{"formula": "tetragonal BeZn4Se5 (100) surface", "sg": "I-4m2", "case": "film 7.9 angstroms in thickness", "xc": "PBE", "mean distance to the nearest neighbour [Å]": 2.365, "distance between the film's outermost nuclei [Å]": 6.529, "shortest distance between two atoms [Å]": 2.182}
{"formula": "orthorhombic YMnO3 (100) surface", "sg": "Pnma", "case": "film 8.4 angstroms in thickness", "xc": "PBEsol", "surface energy [J/m²]": 1.11}